When the reaction CHCHCHCO* → CCHCHCO* + H* on Rh(111) is calculated with harmonic transition-state theory on optB88-vdW//rev-vdW-DF2 (remark: the same calculation in rev-vdW-DF2 missed its lab check on barriers), the log10 of the forward rate constant in s⁻¹ (200 °C) is 10.4, the log10 of the forward rate constant in s⁻¹ (300 °C) is 10.9, the log10 of the forward rate constant in s⁻¹ (400 °C) is 11.3 and the log10 of the backward rate constant in s⁻¹ (300 °C, per site at unit coverages) is 7.9. We ran r2SCAN+rVV10//rev-vdW-DF2 on cleavage of hydrogen from surface-bound PH3, with PH2 and H both staying adsorbed, on CoSi2(111) terminated by silicon (remark: not checked against measurements) and found that its reaction energy (each species adsorbed separately) is -0.26 eV.